Simulation summary

| compound | space group | theory | remark | calculated VBM–CBM gap [eV] |
|---|---|---|---|---|
| Sc2Hf5O13 | P-1 | r2SCAN+rVV10 | - | 4.72 |
| Ca4(CN2)N2 | Pnma | HSE06 hybrid DFT | - | 2.86 |
| CuP2O6 | P2/c | r2SCAN+U+rVV10 | - | 2.78 |
| Nd3NS3 | Pnma | an optimally tuned hybrid | 4f levels left out | 2.06 |